{"formula": "FeWO4Cl", "sg": "P4/nmm", "case": "nanosheet, 1 layer thick", "xc": "DFT-r2SCAN", "remark": "not the ground state", "electron affinity [eV]": 6.4}
{"formula": "(100) Cu2MnSiS4 surface", "sg": "I-42m", "case": "7.9-Å-thick slab", "xc": "HISS", "electron affinity [eV]": 6.7}